Calculated properties

Q: What does DFT (PBEsol) give for SrGaSiH [P3m1] (+3.6% biaxial strain in the (0001) plane) (remark: doubtful: the gap is so narrow that the bands may be crossed or inverted)?
A: The computed E_g is 0.1 eV.